Calculations on Cs2BiReO6 in P3m1 with r²SCAN yield a high-frequency dielectric constant of 2.61, a lowest Γ-point optical vibrational wavenumber of 28 cm^-1 and a maximum zone-center phonon frequency with LO-TO splitting of 926 cm^-1.